Computed values

sigma-Ni2P2O7 (P21/c) by a test of r2SCAN+U's magnetic order (no splitting calculated) (remark: not an altermagnet) => mean altermagnetic splitting in HSE06 0.000 eV
YCu3Cr4O12 (Im-3) by a test of r2SCAN+U's magnetic order (no splitting calculated) (remark: not an altermagnet) => mean altermagnetic splitting in HSE06 0.000 eV
cubic Mn1 O4 Rh2 (Fd-3m) by a test of r2SCAN's magnetic order (no splitting calculated) (remark: not an altermagnet) => mean altermagnetic splitting in HSE06 0.000 eV
monoclinic Bi2 O5 V1 (C2/c) by a test of r2SCAN+U's magnetic order (no splitting calculated) (remark: not an altermagnet) => mean altermagnetic splitting in HSE06 0.000 eV
monoclinic O8 Sr1 V4 (P2_1/c) by a test of r2SCAN+U's magnetic order (no splitting calculated) (remark: not an altermagnet) => mean altermagnetic splitting in HSE06 0.000 eV
orthorhombic Co2 F2 O3 Te1 (Pnma) by HSE06 => mean altermagnetic splitting in HSE06 0.0154 eV
orthorhombic gadolinium orthogallate (GdGaO3) (Pnma) by a test of r2SCAN's magnetic order (no splitting calculated) (remark: not an altermagnet) => mean altermagnetic splitting in HSE06 0.000 eV
triclinic Cu1 O8 W2 Zn1 (P1) by a test of r2SCAN+U's magnetic order (no splitting calculated) (remark: not an altermagnet) => mean altermagnetic splitting in HSE06 0.000 eV